Computed values

According to HSE06 on r2SCAN+rVV10 geometries, a free-standing (011) film of 8 cation layers cut from polar orthorhombic (Pca21) ZrO2 (polar axis c, with 1 × (NH2⁻ added on the positive face and H⁺ added on the negative face) per 38 Å² cell) (remark: not checked against measurements; rough, as the bare film leaves this phase) has an energy of reaction of the pristine film with NH3, per charge pair formed on its faces (negative if exothermic) of 0.125 eV.
At the r2SCAN on r2SCAN+rVV10 geometries level, an isolated slab with 8 metal-atom layers built from bulk ferroelectric Pca21 HfO2 in the (011) orientation (polar c axis, coverage of 3 HF per 37 Å² on each face) (remark: not checked against measurements; includes the effect of the field from its faces' net charge; rough, as the bare film leaves this phase) shows an E_ads per HF on the clean slab (negative if exothermic) of -1.758 eV.